Simulation summary

We ran HSE06 on AgZrCl6 (C2/m) and found that its calculated least direct gap is 1.65 eV.
When K2PaPuSe4 (P2/m) is calculated with r2SCAN+rVV10, the formation energy is -1.7 eV per atom.
We ran r2SCAN with spin–orbit coupling on F9HfIn3 (Cc) and found that its valence spin splitting is 3 meV, its valence spin splitting coefficient α is 0.08 eV Å and its conduction spin splitting is 12 meV.
When ordered LaCuSn0.5Ge0.5 (P-6m2) is calculated with r²SCAN, the states at the Fermi level is 0.25 per eV per atom.
When FeNi (P-6m2) is calculated with r²SCAN, the colour CIELAB (L*) is 80, the colour CIELAB (a*) is 4, the colour CIELAB (b*) is -3 and the colour CIELAB (C*) is 5.
We ran r2SCAN+rVV10 on C6H18FeHgN4S5Sb2 (P-1) and found that its mean Bader basin volume (S) is 30.3 Å³.
We ran r2SCAN shifted to the HSE06 gap on ordered Rb0.25K0.25Na0.5Li3SiO4 (I4/m) and found that its refractive index at 589 nm (across c) is 1.60 and its refractive index at 589 nm (along c) is 1.59.
We ran r2SCAN+rVV10 on Bi3KLi2Se6 (C2/m) and found that its mean Bader basin volume (K) is 18.9 Å³, its mean Bader basin volume (Li) is 4.4 Å³, its mean Bader basin volume (Bi) is 24.0 Å³ and its mean Bader basin volume (Se) is 36.2 Å³.
We ran r²SCAN on Ag3Ba2GeIn4 (P-4m2) and found that its interband ε2 (0.5 eV) is 88, its interband ε2 (0.75 eV) is 58, its interband ε2 (1 eV) is 28, its interband ε2 (1.25 eV) is 24, its interband ε2 (1.5 eV) is 19 and its interband ε2 (2 eV) is 13.
When CuEuO6Se2 (C2/c) is calculated with r2SCAN+U, the resistivity times mean free path along worst axis is 519 ×10⁻¹⁶ Ω m² and the spin polarisation of current is 100 %.
We ran r2SCAN+U on MgCo2SbO6 (R3) and found that its field gradient Vzz (Mg) is 0.46 ×10²¹ V/m², its field gradient's asymmetry (Mg) is 0.00, its quadrupole coupling size (Mg) is 2.19 MHz, its highest NQR line (Mg) is 0.658 MHz, its field gradient Vzz (Sb) is 2.85 ×10²¹ V/m² and its field gradient's asymmetry (Sb) is 0.00.
We ran r2SCAN+U on WO2F (Pc) and found that its mean Bader basin volume (W) is 10.0 Å³, its mean Bader basin volume (O) is 15.4 Å³ and its mean Bader basin volume (F) is 14.4 Å³.